Calculated properties

According to r2SCAN, harmonic, BeRu2W in Fm-3m (element: Be) has a lowest optical phonon at Γ (negative if imaginary) by r2SCAN of 174 cm⁻¹, a highest phonon at Γ without the LO shift by r2SCAN of 355 cm⁻¹, a lowest phonon among the waves that double the cell (negative if imaginary) by r2SCAN of 104 cm⁻¹, a most imaginary phonon (negative, or 0 if there is none) by r2SCAN of 0 cm⁻¹, a top of the phonon spectrum by r2SCAN of 395 cm⁻¹ and a mean phonon frequency by r2SCAN of 231 cm⁻¹.
At the r2SCAN+rVV10, harmonic level, Al7Ga8BiAg16Te32 in I-4 shows a lowest optical phonon at Γ (negative if imaginary) by r2SCAN of 20 cm⁻¹, a highest phonon at Γ without the LO shift by r2SCAN of 316 cm⁻¹, a most imaginary phonon (negative, or 0 if there is none) by r2SCAN of 0 cm⁻¹, a top of the phonon spectrum by r2SCAN of 316 cm⁻¹, a mean phonon frequency by r2SCAN of 126 cm⁻¹ and a ratio of the lowest phonon gap's upper edge to its lower (1 if there is no gap) by r2SCAN of 1.27.
At the r2SCAN+rVV10, harmonic level, InAg2BSe4 in I-4 shows a lowest optical phonon at Γ (negative if imaginary) by r2SCAN of 11 cm⁻¹, a highest phonon at Γ without the LO shift by r2SCAN of 539 cm⁻¹, a lowest phonon among the waves that double the cell (negative if imaginary) by r2SCAN of 21 cm⁻¹ and a top of the phonon spectrum by r2SCAN of 567 cm⁻¹.
According to r2SCAN, harmonic, Ga2BaAs2O7 in R32 has a lowest optical phonon at Γ (negative if imaginary) by r2SCAN of 44 cm⁻¹, a highest phonon at Γ without the LO shift by r2SCAN of 962 cm⁻¹, a lowest phonon among the waves that double the cell (negative if imaginary) by r2SCAN of 17 cm⁻¹, a most imaginary phonon (negative, or 0 if there is none) by r2SCAN of 0 cm⁻¹, a top of the phonon spectrum by r2SCAN of 989 cm⁻¹ and a mean phonon frequency by r2SCAN of 342 cm⁻¹.
At the r2SCAN, harmonic level, Hf2NbC2 in C2/c shows a lowest optical phonon at Γ (negative if imaginary) by r2SCAN of 92 cm⁻¹, a highest phonon at Γ without the LO shift by r2SCAN of 640 cm⁻¹, a lowest phonon among the waves that double the cell (negative if imaginary) by r2SCAN of 53 cm⁻¹, a most imaginary phonon (negative, or 0 if there is none) by r2SCAN of 0 cm⁻¹, a top of the phonon spectrum by r2SCAN of 640 cm⁻¹ and a mean phonon frequency by r2SCAN of 327 cm⁻¹.
At the r2SCAN, harmonic level, BiHg8Cd7O16 in C2/m shows a lowest optical phonon at Γ (negative if imaginary) by r2SCAN of 34 cm⁻¹, a highest phonon at Γ without the LO shift by r2SCAN of 631 cm⁻¹, a lowest phonon among the waves that double the cell (negative if imaginary) by r2SCAN of 9 cm⁻¹, a most imaginary phonon (negative, or 0 if there is none) by r2SCAN of 0 cm⁻¹, a top of the phonon spectrum by r2SCAN of 674 cm⁻¹ and a mean phonon frequency by r2SCAN of 234 cm⁻¹.
At the r2SCAN, harmonic level, HfBa2O4 in I4/mmm shows a lowest optical phonon at Γ (negative if imaginary) by r2SCAN of 86 cm⁻¹, a highest phonon at Γ without the LO shift by r2SCAN of 544 cm⁻¹, a lowest phonon among the waves that double the cell (negative if imaginary) by r2SCAN of 46 cm⁻¹, a most imaginary phonon (negative, or 0 if there is none) by r2SCAN of 0 cm⁻¹, a top of the phonon spectrum by r2SCAN of 793 cm⁻¹ and a mean phonon frequency by r2SCAN of 252 cm⁻¹.
At the r2SCAN, harmonic level, La4ThN5 in I4/m shows a lowest optical phonon at Γ (negative if imaginary) by r2SCAN of 92 cm⁻¹, a highest phonon at Γ without the LO shift by r2SCAN of 416 cm⁻¹, a lowest phonon among the waves that double the cell (negative if imaginary) by r2SCAN of 61 cm⁻¹, a most imaginary phonon (negative, or 0 if there is none) by r2SCAN of 0 cm⁻¹, a top of the phonon spectrum by r2SCAN of 472 cm⁻¹ and a mean phonon frequency by r2SCAN of 204 cm⁻¹.
According to r2SCAN, harmonic, AlIn31N32 in Pm-3m has a lowest optical phonon at Γ (negative if imaginary) by r2SCAN of 88 cm⁻¹, a highest phonon at Γ without the LO shift by r2SCAN of 563 cm⁻¹, a lowest phonon among the waves that double the cell (negative if imaginary) by r2SCAN of 63 cm⁻¹, a most imaginary phonon (negative, or 0 if there is none) by r2SCAN of 0 cm⁻¹, a top of the phonon spectrum by r2SCAN of 586 cm⁻¹ and a mean phonon frequency by r2SCAN of 284 cm⁻¹.
At the r2SCAN, harmonic level, ZnTlLiS2 in I-4m2 shows a lowest optical phonon at Γ (negative if imaginary) by r2SCAN of 17 cm⁻¹, a highest phonon at Γ without the LO shift by r2SCAN of 431 cm⁻¹, a lowest phonon among the waves that double the cell (negative if imaginary) by r2SCAN of -6 cm⁻¹, a most imaginary phonon (negative, or 0 if there is none) by r2SCAN of -6 cm⁻¹ and a top of the phonon spectrum by r2SCAN of 450 cm⁻¹.
At the r2SCAN, harmonic level, ZrNb2N in P4/nmm shows a lowest optical phonon at Γ (negative if imaginary) by r2SCAN of 84 cm⁻¹, a highest phonon at Γ without the LO shift by r2SCAN of 531 cm⁻¹, a lowest phonon among the waves that double the cell (negative if imaginary) by r2SCAN of 34 cm⁻¹, a most imaginary phonon (negative, or 0 if there is none) by r2SCAN of 0 cm⁻¹, a top of the phonon spectrum by r2SCAN of 533 cm⁻¹ and a mean phonon frequency by r2SCAN of 247 cm⁻¹.
According to r2SCAN, harmonic, Cu2MgSiS4 in Pmn21 has a lowest optical phonon at Γ (negative if imaginary) by r2SCAN of 62 cm⁻¹, a highest phonon at Γ without the LO shift by r2SCAN of 516 cm⁻¹, a lowest phonon among the waves that double the cell (negative if imaginary) by r2SCAN of 57 cm⁻¹, a most imaginary phonon (negative, or 0 if there is none) by r2SCAN of 0 cm⁻¹, a top of the phonon spectrum by r2SCAN of 550 cm⁻¹ and a mean phonon frequency by r2SCAN of 246 cm⁻¹.